bare InP(110), etch step *InF + F2(g) → *InF-F + F (on 1 P), where F is shared with In (F2 splitting its F-F bond; once the site has reacted with 1 F2), 1.47 nm² cell / r2SCAN+rVV10 (remark: not checked against measurements; a barrierless path may exist; a higher saddle may lie on the way; a lower path may exist; the saddle covers only a later part of the step; the saddle covers only part of the step) / barrier height for the reverse reaction 0.11 eV
Cl-covered Ge(111), reaction PH3(g) + Cl* → PH2* + HCl(g) (exchange with a surface group; the two bonds swap partners) at a surface Ge atom, 1.25 nm² cell / r2SCAN+rVV10 (remark: not checked against measurements; a higher saddle may lie on the way; the saddle covers only a later part of the step; the saddle covers only part of the step) / barrier for the back reaction of the adsorbed products 1.27 eV
β-Si<sub>3</sub>N<sub>4</sub>(0001) slab with 6.0 NH<sub>2</sub> and 6.0 NH surface sites per nm², reaction N-SiH3* + N2H4 → N-SiH2(NHNH2)* + H2 (co-reactant's ligand exchange; following N-H* + SiH3(NiPr2) → N-SiH3* + HNiPr2; the grafted Si is bonded to one NH of the surface), simulation cell of area 1.50 nm² / r2SCAN+rVV10 (remark: this method missed its lab check on barriers; a higher saddle may lie on the way; the saddle covers only a later part of the step; the saddle covers only part of the step) / transition-state energy relative to the adsorbed products 1.36 eV
3/4-ML Cl-covered GaN(0001) (ML = one Cl per top Ga), etch step *GaCl2 + *N + HF(g) + HF(g) → *GaCl2-F + *N-H + HF(g), where F is shared with Ga and Ga (HF splitting its H-F bond over GaCl2 and N, with a second HF as the proton's relay), cell area 1.05 nm² / RPBE//r2SCAN+rVV10 (remark: not checked against measurements; a higher saddle may lie on the way; other bonds change too; the polar slab has an unscreened field; the product isn't quite the equation's; the saddle covers only a later part of the step; the saddle covers only part of the step) / energy barrier of the back reaction from an intermediate 0.79 eV
silicon dangling bond with two Si neighbors and one O neighbor, near the interface between Si(001) and Al<sub>2</sub>O<sub>3</sub>, 0.6 Å into the Si from interface 2, the lower (001) face of Si against Al2O3, total charge 0, reaction: Si• + HF → Si-F + H / RPBE (remark: one path at one site in one model; the released atom ends up bonded, not free; an end point may not be fully relaxed; more than one step, with one saddle converged; not checked against measurements) / backward barrier 1.63 eV
Si<sub>0.5</sub>Ge<sub>0.5</sub>(100)-p(2×2) buckled-dimer surface, no adsorbates, etch step (*Ge)(*Si)(*SiI)GeI → (*Ge)(*Si)GeI2 + *Si (I moving from its neighbour; once the site has reacted with 1 I2), in-plane cell area of 1.22 nm² / rev-vdW-DF2//r2SCAN+rVV10 (remark: r2SCAN+rVV10 missed its lab check on barriers; a higher saddle may lie on the way; one random arrangement of the alloy; other bonds change too; the product isn't quite the equation's; the saddle covers only a later part of the step; the saddle covers only part of the step) / backward barrier 0.04 eV
rutile-phase TiO<sub>2</sub>(110) without adsorbates, reaction AlMe3 → AlMe2* + Me* (dissociative adsorption), surface supercell of 1.15 nm² / RPBE//r2SCAN+rVV10 (remark: r2SCAN+rVV10 missed its lab check on barriers; a barrierless path may exist; other bonds change too; sensitive to the slab's thickness) / reverse activation barrier E<sub>a</sub>(rev) 0.51 eV
H-covered 2×2 AlN(0001) with adsorbed N adatoms, reaction GeH4(g) + H* → GeH3* + H2(g) (exchange with a surface group; the molecule's H atom bonds to the surface group's H atom, and the rest of the molecule stays on the surface) at a surface N adatom, surface supercell of 1.00 nm² / ωB97M-V//r2SCAN+rVV10 (remark: not checked against measurements; the product isn't quite the equation's) / barrier for the back reaction of the adsorbed products 0.38 eV
a Ge dangling bond (backed by three Ge) near the interface of HfO2 on Ge(001), 0.7 Å into the Ge from interface 2, the lower (001) face of Ge against HfO2, total charge 0, reaction: Ge-H + H′2 → Ge-H′ + HH′ / r2SCAN+rVV10 (remark: one path at one site in one model; an end point may not be fully relaxed; more than one step, with one saddle converged; not checked against measurements) / backward barrier 1.18 eV
pristine amorphous InGaZnO<sub>4</sub> surface, etch step *In + *OH + HBr(g) → *In-Br + H2O(g) (HBr turning OH into H2O, with its Br going to In; once the site has reacted with 1 HBr), cell area 1.16 nm² / r2SCAN+rVV10 (remark: not checked against measurements; one patch of a glass that a learned potential made; other bonds change too; the path doesn't form the gaseous product; the reference surface relaxed to a lower form) / E<sub>TS</sub> − E<sub>products</sub>(ads) 1.30 eV
clean GaP(110) surface, etch step *GaCl2 + Cl2(g) → *GaCl2-Cl + Cl (on 1 P), where Cl is shared with Ga (Cl2 splitting its Cl-Cl bond; once the site has reacted with 2 Cl2), in-plane cell area of 1.25 nm² / HSE06-D3(BJ)//r2SCAN+rVV10 (remark: not checked against measurements; a barrierless path may exist; a higher saddle may lie on the way; a lower path may exist; the molecule first splits at other atoms; the saddle covers only a later part of the step; the saddle covers only part of the step) / backward barrier 0.01 eV
amorphous Ta<sub>2</sub>O<sub>5</sub> surface bearing 4.7 OH groups per nm², reaction O-Hf(NMe2)3* + H2O → O-Hf(NMe2)2(OH)* + HNMe2 (co-reactant's ligand exchange; following O-H* + Hf(NMe2)4 → O-Hf(NMe2)3* + HNMe2; the grafted Hf is bonded to one O and one OH of the surface), surface supercell of 1.27 nm² / rev-vdW-DF2//r2SCAN+rVV10 (remark: r2SCAN+rVV10 missed its lab check on barriers; a barrierless path may exist; a lower path may exist; one patch of a glass that a learned potential made; other bonds change too; the starting surface has a lower form) / barrier for the back reaction of the adsorbed products 0.98 eV / max(E<sub>j</sub> − E<sub>i</sub>) over all states i and later states j of the reaction path, including the desorbed state 0.45 eV
hydroxylated α-Al<sub>2</sub>O<sub>3</sub>(0001) surface with 15.3 nm⁻² of bridging OH, reaction O-H* + Ti(C5Me5)(OMe)3 → O-Ti(C5Me5)(OMe)2* + MeOH (first ligand exchange), simulation cell of area 1.37 nm² / r2SCAN+rVV10 (remark: this method missed its lab check on barriers; other bonds change too) / transition-state energy relative to the adsorbed products 1.00 eV
monoclinic HfO<sub>2</sub>(-111) with hydroxyl coverages of 2.3 OH/nm² (terminal) and 2.3 OH/nm² (bridging), reaction O-H* + SiH2(NEt2)2 → O-SiH2(NEt2)* + HNEt2 (first ligand exchange), surface supercell of 1.31 nm² / HSE06-D3(BJ)//r2SCAN+rVV10 (remark: r2SCAN+rVV10 missed its lab check on barriers; a barrierless path may exist; a higher saddle may lie on the way; a lower path may exist; the by-product is still bonded; the reference surface relaxed to a lower form) / barrier for the back reaction of the adsorbed products 0.38 eV
hydroxylated bixbyite In<sub>2</sub>O<sub>3</sub>(111) surface with a bridging OH density of 3.4 nm⁻², reaction OH* + EtSH → SEt* + H2O (surface group's replacement), surface supercell of 1.78 nm² / RPBE//r2SCAN+rVV10 (remark: not checked against measurements; a barrierless path may exist; a higher saddle may lie on the way; the saddle covers only a later part of the step; the saddle covers only part of the step) / barrier for the back reaction of the adsorbed products 0.65 eV
Si dangling bond backed by two O and one Si near the SiO<sub>2</sub>/Si(111) interface, 1.4 Å into the amorphous SiO2 from interface 1, total charge 0, reaction: Si-H + HF → Si-F + H2 / r2SCAN+rVV10 (remark: one path at one site in one model; the products have a lower arrangement; not checked against measurements) / backward barrier 1.96 eV / ΔE = E<sub>final</sub> − E<sub>initial</sub> -0.98 eV
OH-functionalized amorphous SiO<sub>2</sub> at 4.1 OH/nm², etch step (*O)2SiF2 + HCl(g) + NH3(g) → (*O)SiClF2 + *OH + NH3(g) (HCl breaking the Si-O back bond, with NH3 as the proton's relay; once the site has reacted with 1 HF), attack on the 1.61 Å bond of the Si with pre-reaction bonds to F (1.57, 1.58 Å) and O (1.60, 1.61 Å), in a cell of 1.45 nm² / HSE06-D3(BJ)//r2SCAN+rVV10 (remark: r2SCAN+rVV10 missed its lab check on barriers; a higher saddle may lie on the way; one patch of a glass that a learned potential made; one site of one small amorphous model; the product is barely a minimum; the saddle covers only a later part of the step; the saddle covers only part of the step; the surface is metastable, as it has a lower form) / transition-state energy relative to the adsorbed products 0.03 eV
missing oxygen atom near the interface of o-HfO<sub>2</sub>(100) on a-SiO<sub>2</sub>, 5.8 Å into the orthorhombic HfO2 from interface 1, total charge 0, reaction: among the atoms of the O vacancy + H2, a step that breaks Hf-H and forms Hf-H and Hf-H / r2SCAN+rVV10 (remark: one path at one site in one model; a more direct path may be much lower; a doubtful saddle; no saddle lies above both ends; not checked against measurements) / backward barrier 0.88 eV
gallium dangling bond back-bonded to three nitrogen atoms near the interface of SiO<sub>2</sub> with the (1-100) surface of GaN, 0.7 Å into the GaN from interface 2, total charge 0, reaction: Ga• + H2O → Ga-OH + H / HISS (remark: one path at one site in one model; the end was held apart, and is no minimum; a doubtful saddle; no saddle lies above both ends; not checked against measurements) / backward barrier 0.00 eV
a Si dangling bond (backed by three Si) near the interface of HfO2 on Si(001), 0.7 Å into the Si from interface 2, the lower (001) face of Si against HfO2, total charge 0, reaction: Si• + HF → Si-F + H / r2SCAN+rVV10 (remark: one path at one site in one model; the released atom ends up bonded, not free; more than one step, with one saddle converged; a carrier stays in the bands, so the reacting atoms have another charge; not checked against measurements) / backward barrier 0.92 eV
bare silicon (111) surface, 2×2 adatom–rest-atom reconstruction, etch step COF2(g) → COF (on 1 Si) + F (on 1 Si) (COF2 breaking its C-F bond), cell area 1.54 nm² / rev-vdW-DF2//r2SCAN+rVV10 (remark: not checked against measurements; a barrierless path may exist; a higher saddle may lie on the way; other bonds change too; the path starts from an adduct; the saddle covers only a later part of the step; the saddle covers only part of the step) / barrier height for the reverse reaction 2.57 eV
trivalent germanium center back-bonded to three silicon atoms near the SiO<sub>2</sub>/Si<sub>0.75</sub>Ge<sub>0.25</sub>(001) interface (relaxed Si<sub>0.75</sub>Ge<sub>0.25</sub>), 0.5 Å into the Si0.75Ge0.25 from interface 2, total charge 0, reaction: Ge• + NH3 → Ge-NH2 + H / HISS (remark: one path at one site in one model; the bonds that change differ from those named; the released atom ends up bonded, not free; an end point may not be fully relaxed; the products have a lower arrangement; not checked against measurements) / backward barrier 0.47 eV
N vacancy near the interface of a SiO<sub>2</sub> layer on the polar faces of Al<sub>0.25</sub>Ga<sub>0.75</sub>N, 3.9 Å into the Al0.25Ga0.75N from interface 1, the metal face, (0001), of Al0.25Ga0.75N against SiO2, total charge +1, reaction: the N vacancy + H2 → 2 H on its cations / DFT (r2SCAN) (remark: one path at one site in one model; the H2 is bound to the site; an end point may not be fully relaxed; more than one step, with one saddle converged; a doubtful saddle; no saddle lies above both ends; the path dips below its end; not checked against measurements) / backward barrier 1.68 eV
N dangling bond (backed by two Si) near the interface of Si<sub>3</sub>N<sub>4</sub> on the polar faces of GaN, 2.4 Å into the amorphous Si3N4 from interface 2, the N face, (000-1), of GaN against Si3N4, total charge +1, reaction: N-H + H on an anion → bare N + H2 / HISS (remark: one path at one site in one model; the atom ends bonded to another, not bare; HSE06 and r2SCAN have different tops; not checked against measurements) / backward barrier 1.26 eV
unsaturated bond on a Ge atom bonded to three other Ge atoms, close to the interface of GeO<sub>2</sub> on Ge(111), 1.0 Å into the Ge from interface 1, total charge 0, reaction: Ge• + H2 → Ge-H + H / RPBE (remark: one path at one site in one model; the released atom ends up bonded, not free; may include a change elsewhere in the stack; not checked against measurements) / backward barrier 0.73 eV
near-interfacial V_O in an amorphous La<sub>2</sub>O<sub>3</sub>/SiO<sub>2</sub> bilayer, both layers amorphous, 0.3 Å into the amorphous SiO2 from interface 1, total charge +2, reaction: H in the O vacancy + H on a nearby anion → the vacancy + H2 / hybrid DFT (HSE06) (remark: one path at one site in one model; the end was held apart, and is no minimum; the H2 is bound to the site; a doubtful saddle; no saddle lies above both ends; not checked against measurements) / backward barrier 0.00 eV
clean AlAs(001) c(4×4)β, reaction SiH4(g) → SiH3* + H* (dissociative adsorption) at the two atoms of one dimer (bare As and bare As), the dimer sits at the centre of its block, 1.28 nm² lateral cell / rev-vdW-DF2//r2SCAN+rVV10 (remark: r2SCAN+rVV10 missed its lab check on barriers; other bonds change too) / reverse activation barrier E<sub>a</sub>,r 0.64 eV
near-interfacial V_O in an amorphous ZrO<sub>2</sub>/Al<sub>2</sub>O<sub>3</sub> bilayer, both layers amorphous, 0.9 Å into the amorphous Al2O3 from interface 1, total charge +2, reaction: H in the O vacancy + H on a nearby anion → the vacancy + H2 / hybrid DFT (HSE06) (remark: one path at one site in one model; an end point may not be fully relaxed; may include a change elsewhere in the stack; the products have a lower arrangement; not checked against measurements) / backward barrier 0.74 eV / ΔE = E<sub>final</sub> − E<sub>initial</sub> 0.07 eV
LaF3(0001), ligand transfer F* + B(OCH3)3 → OCH3* + BF(OCH3)2, which hands OCH3 to a top La atom (originally bonded to 9 F), 1.33 nm² cell / r2SCAN+rVV10 (remark: this method missed its lab check on barriers; a higher saddle may lie on the way; a lower path may exist; the saddle covers only a later part of the step; the saddle covers only part of the step) / E<sub>TS</sub> − E<sub>products</sub>(ads) 0.73 eV
non-crystalline Si<sub>2</sub>N<sub>2</sub>O with functional groups at areal densities of 1.7 nm⁻² (NH<sub>2</sub>), 3.4 nm⁻² (OH) and 3.4 nm⁻² (NH), etch step (*NH)2(*O)Si(OH) + HF(g) + HF(g) → (*NH)2(*O)SiF + HF(g) + H2O(g) (HF replacing OH, with a second HF as the proton's relay), attack on the 1.62 Å bond of the Si with pre-reaction bonds to O (1.62, 1.66 Å) and N (1.70, 1.73 Å), in a cell of 1.18 nm² / rev-vdW-DF2//r2SCAN+rVV10 (remark: r2SCAN+rVV10 missed its lab check on barriers; a higher saddle may lie on the way; its edge-sharing tetrahedra may be unusually reactive; one patch of a glass that a learned potential made; one site of one small amorphous model; the saddle covers only a later part of the step; the saddle covers only part of the step; the surface is metastable, as it has a lower form) / transition-state energy relative to the adsorbed products 0.89 eV
germanium dangling bond with two Ge neighbors and one O neighbor, near the interface between Ge(001) and SiO<sub>2</sub>, 0.6 Å into the Ge from interface 1, total charge 0, reaction: Ge• + NH3 → Ge-NH2 + H / DFT (r2SCAN) (remark: one path at one site in one model; the bonds that change differ from those named; the released atom ends up bonded, not free; not checked against measurements) / backward barrier 0.37 eV
clean bixbyite Y<sub>2</sub>O<sub>3</sub>(111), ligand transfer O* + MoF6 → O-MoF5* + F*, which hands F to a top Y atom (originally bonded to 5 O), cell area 1.94 nm² / rev-vdW-DF2//r2SCAN+rVV10 (remark: not checked against measurements; a higher saddle may lie on the way; its electronic state is in doubt; the barrier may be largely the molecule's release from another site) / barrier height for the reverse reaction 0.64 eV